Computed values

Calculations on C-site N neighboring a F interstitial in 4H-SiC (4H polytype, charge +1, spin 1/2, on the quasi-cubic site of C, about Cs symmetry, nucleus: C with 4 Si at 1.87 to 1.91 Å, 2.55 Å from the atom with the most spin, mean of 2 alike) with HSE06 (remark: this charge is never the stable one) yield a smallest-magnitude principal component of the carbon-13 HFC tensor of 16.5 MHz, a ¹³C hyperfine tensor eigenvalue with the second-largest absolute value of 17.2 MHz, a largest-magnitude principal value of the ¹³C hyperfine tensor of 41.4 MHz and a core-polarization contribution to the ¹³C isotropic hyperfine coupling constant of -8.29 MHz. Calculations on a substitutional N impurity neighboring the vacancy in diamond (C) (charge -2, spin 1/2, about Cs symmetry, nucleus: C with 4 C at 1.48 to 1.55 Å, 1.48 Å from the atom with the most spin, mean of 2 alike) with HSE06 yield a smallest-magnitude principal component of the carbon-13 HFC tensor of -13.9 MHz, a ¹³C hyperfine tensor eigenvalue with the second-largest absolute value of -16.4 MHz, a largest-magnitude principal value of the ¹³C hyperfine tensor of -16.8 MHz and a core-polarization contribution to the ¹³C isotropic hyperfine coupling constant of 1.90 MHz.